DFT results

[BEEF-vdW] ordered Ba2.5Sr0.5Lu2O5Te in I4mm: formation energy referenced to the P4/mmm phases of Sr3Lu2O5Te and Ba3Lu2O5Te = -7.101 meV/atom